DFT results

Formula	Symmetry	Case	Theory	Energy of formation [eV]
ThFe4P12	No. 204	neutral Li in an interstitial position (Li_i), relative to the pure elements, supercell of 34 atoms	DFT-PBEsol	1.8